trigonal ordered Ge0.75Si0.25 (P-3m1, #164), (11-20) biaxial strain, ε∥ = +2%, ε⊥ = 0 by Tersoff (force field) → lowest zone-centre optic mode frequency (negative when imaginary) 73.65 cm-1
HfSSe, freestanding sheet, in-plane strain: +2.4%, biaxial by rSCAN → lowest zone-centre optic mode frequency (negative when imaginary) 109.0 cm-1
wurtzite AlN (P63mc), -1.6% biaxial strain in the (10-10) plane by PBEsol → lowest zone-centre optic mode frequency (negative when imaginary) 234.2 cm-1, average ε∞ 4.536 [expt.: unstrained AlN (P63mc): electronic permittivity = 4.6]
tetragonal PPbSY (P4/mmm, #123), (001) biaxial strain, ε∥ = -4.5%, ε⊥ = 0 by PBE → lowest zone-centre optic mode frequency (negative when imaginary) 63.38 cm-1
tetragonal AgSc (P4/nmm, #129) by PET-OMAD-S (machine-learned potential) → lowest zone-centre optic mode frequency (negative when imaginary) 110.3 cm-1
Ga2SeS (P-6m2) by PBEsol+D3 → lowest zone-centre optic mode frequency (negative when imaginary) 24.38 cm-1
silicon-II by GFN1-xTB (tight binding) → lowest zone-centre optic mode frequency (negative when imaginary) 129.9 cm-1
cubic Ag3I4Na (P-43m, #215) by GFN1-xTB (tight binding) → lowest zone-centre optic mode frequency (negative when imaginary) 41.05 cm-1
rhombohedral Au5Sb (R32, #155) by PET-OMat-S (machine-learned potential) → lowest zone-centre optic mode frequency (negative when imaginary) 26.85 cm-1
InGaAlAs3 (P3m1) by PBE → lowest zone-centre optic mode frequency (negative when imaginary) 45.35 cm-1
InGaP2 (P-4m2), on the lattice of InGaAs2 by PET-OMAD-S+D3(BJ) (machine-learned potential) → lowest zone-centre optic mode frequency (negative when imaginary) 79.15 cm-1
HgIn2Se4 (I-4), +0.75% biaxial strain in the (001) plane by PBE → lowest zone-centre optic mode frequency (negative when imaginary) 42.82 cm-1
anti-CdI2-type dititanium oxide (P-3m1, #164) by PET-OMAD-S (machine-learned potential) → lowest zone-centre optic mode frequency (negative when imaginary) 178.6 cm-1
monoclinic S4SnZr (P2/m, #10) by LDA → lowest zone-centre optic mode frequency (negative when imaginary) 43.87 cm-1
tetragonal ordered Sn0.5Ge0.25Si0.25 (P-4m2, #115), 3 GPa by PBE+D3 → lowest zone-centre optic mode frequency (negative when imaginary) 48.70 cm-1
hexagonal ordered Ta0.5Nb0.5N (P-6, #174) by MACE-MPA-0 (machine-learned potential) → lowest zone-centre optic mode frequency (negative when imaginary) -41.79 cm-1
Cs2RbInF6 (Fm-3m) by PET-MAD-S 1.6 (machine-learned potential) → lowest zone-centre optic mode frequency (negative when imaginary) -62.19 cm-1
cubic GeO4Ti (F-43m, #216), 4.5 GPa by r2SCAN → lowest zone-centre optic mode frequency (negative when imaginary) -128.7 cm-1
tetragonal YTaO4 (yttrium tantalate) (P-4m2, #115) by SevenNet-0 (machine-learned potential) → lowest zone-centre optic mode frequency (negative when imaginary) -133.7 cm-1
ZnSnO3 (R3m), +1.2% biaxial strain in the (0001) plane by PET-MAD-S 1.6+D3(BJ) (machine-learned potential) → lowest zone-centre optic mode frequency (negative when imaginary) 129.3 cm-1
tetragonal C2Ni3Ru3Sc2 (P-4m2, #115) by MACE-MPA-0 (machine-learned potential) → lowest zone-centre optic mode frequency (negative when imaginary) -41.02 cm-1
fluorite-type nickel disilicide by LDA → lowest zone-centre optic mode frequency (negative when imaginary) 314.5 cm-1
cubic Ag2InMg (Fm-3m, #225), same cell size and shape as LiAg2In by PBE → lowest zone-centre optic mode frequency (negative when imaginary) 98.70 cm-1
trigonal C3Ge9Sn4 (P3m1, #156) by PBEsol → lowest zone-centre optic mode frequency (negative when imaginary) 24.33 cm-1
YAlO3 (R-3c), +2.25% biaxial strain in the (0001) plane by SevenNet-0+D3(BJ) (machine-learned potential) → lowest zone-centre optic mode frequency (negative when imaginary) 36.49 cm-1
trigonal BP2Sb (P3m1, #156) by r2SCAN → lowest zone-centre optic mode frequency (negative when imaginary) 84.86 cm-1
orthorhombic ordered AlP0.25Sb0.75 (Pmm2, #25), (001) biaxial strain, ε∥ = +2%, ε⊥ = 0 by PBEsol → lowest zone-centre optic mode frequency (negative when imaginary) 61.83 cm-1
cubic barium fluoride (Fm-3m, #225), -2% equibiaxial strain in (110) by PW91 → lowest zone-centre optic mode frequency (negative when imaginary) 171.0 cm-1
orthorhombic SSeTeZn3 (Imm2, #44) by PET-OMat-S (machine-learned potential) → lowest zone-centre optic mode frequency (negative when imaginary) 54.02 cm-1
monoclinic Mo3Nb (P2/m, #10) by MACE-MPA-0 (machine-learned potential) → lowest zone-centre optic mode frequency (negative when imaginary) 175.1 cm-1
tetragonal Li3Sb (lithium antimonide) (P4/mmm, #123) by PBEsol → lowest zone-centre optic mode frequency (negative when imaginary) 210.9 cm-1
cadmoselite (cadmium selenide), -1% axial strain in the [0001] direction by PBE → lowest zone-centre optic mode frequency (negative when imaginary) 35.53 cm-1